Calculated properties

[RPBE//rev-vdW-DF2] chd adsorbed on Ru(10-11), chd: 1,3-cyclohexadiene (remark: the same calculation in rev-vdW-DF2 missed its lab check; some starts fell apart, so it may be short-lived): adsorption energy ΔE_ads (exothermic negative) = -0.89 eV, formation energy with CH₄(g) and H₂(g) as reference states = 6.37 eV
[RPA@PBEsol//r²SCAN+rVV10] EtSH adsorbed on Si(100)-(2×1), with one Cl on each dimer atom, non-dissociative adsorption, θ = 0.85 nm⁻² (remark: not checked against measurements): adsorbate binding energy E_b (more negative = stronger binding) = -0.20 eV